{"compound": "Ir2MnLa2", "space_group": "Immm", "method": "DFT-r2SCAN", "elastic constant C44 [GPa]": 14.8, "elastic constant C55 [GPa]": 14.2, "elastic constant C66 [GPa]": 20.5}
{"compound": "Ni2TiB4", "space_group": "Immm", "method": "DFT-r2SCAN", "average volume of titanium atoms by Bader partitioning [Å^3]": 7.8, "average volume of nickel atoms by Bader partitioning [Å^3]": 9.6, "average volume of boron atoms by Bader partitioning [Å^3]": 7.6}
{"compound": "ordered Ba1.5Sr0.5In", "space_group": "Pmc21", "method": "DFT-r2SCAN", "partial DOS of Ba 5d states at EF per eV and Ba atom": 0.72, "partial DOS of Sr 4d states at EF per eV and Sr atom": 0.62, "partial DOS of In 5s states at EF per eV and In atom": 0.018, "partial DOS of In 5p states at EF per eV and In atom": 1.49}
{"compound": "Al2Mg5", "space_group": "Ibam", "method": "DFT-r2SCAN", "electron occupation of the 3p subshell per aluminum atom": 3.7, "band center ε_3p − EF of occupied Al states [eV]": -2.32}
{"compound": "PdAg2O2", "space_group": "Immm", "method": "DFT-r2SCAN", "energy separation between the two highest valence bands [eV]": 0.23}
{"compound": "BiMgSc2", "space_group": "P4/mmm", "method": "DFT-r2SCAN", "average volume of scandium atoms by Bader partitioning [Å^3]": 16.3, "average volume of magnesium atoms by Bader partitioning [Å^3]": 22.6, "average volume of bismuth atoms by Bader partitioning [Å^3]": 39.9}
{"compound": "MgPdCuAg", "space_group": "F-43m", "method": "DFT-r2SCAN", "electron occupation of the 4d subshell per palladium atom": 9.6, "band center ε_4d − EF of occupied Pd states [eV]": -2.98, "electron occupation of the 3d subshell per copper atom": 9.8, "band center ε_3d − EF of occupied Cu states [eV]": -2.49, "electron occupation of the 4d subshell per silver atom": 9.9, "band center ε_4d − EF of occupied Ag states [eV]": -5.44}
{"compound": "AlZn2Te4", "space_group": "P-42m", "method": "r2SCAN+rVV10", "unscreened Drude plasma frequency ħω_p [eV]": 2.74, "minimum unscreened plasma energy over polarizations [eV]": 2.53, "energy of the lowest plasmon mode [eV]": 1.52, "transparency bandwidth above the plasmon resonance [eV]": 0.00, "opaque-surface solar absorptance α_sol [%]": 72, "visible transmittance T_vis at a film thickness of 10 nm [%]": 89}
{"compound": "Rh2SrGeP", "space_group": "I4mm", "method": "DFT-r2SCAN", "average volume of strontium atoms by Bader partitioning [Å^3]": 18.8, "average volume of rhodium atoms by Bader partitioning [Å^3]": 18.2, "average volume of germanium atoms by Bader partitioning [Å^3]": 21.1, "average volume of phosphorus atoms by Bader partitioning [Å^3]": 19.4}
{"compound": "TiGeSi", "space_group": "Fdd2", "method": "DFT-r2SCAN", "electron occupation of the 3d subshell per titanium atom": 3.1, "band center ε_3d − EF of occupied Ti states [eV]": -1.82, "electron occupation of the 4s subshell per germanium atom": 1.4, "band center ε_4s − EF of occupied Ge states [eV]": -8.66, "electron occupation of the 4p subshell per germanium atom": 2.8, "band center ε_4p − EF of occupied Ge states [eV]": -3.95}
{"compound": "ordered LiMg0.5Hg1.5", "space_group": "P4/mmm", "method": "DFT-r2SCAN", "average volume of lithium atoms by Bader partitioning [Å^3]": 3.6, "average volume of magnesium atoms by Bader partitioning [Å^3]": 6.9, "average volume of mercury atoms by Bader partitioning [Å^3]": 32.8}
{"compound": "InTi4C2Sb", "space_group": "P-6m2", "method": "DFT-r2SCAN", "formation energy [eV per atom]": -0.78}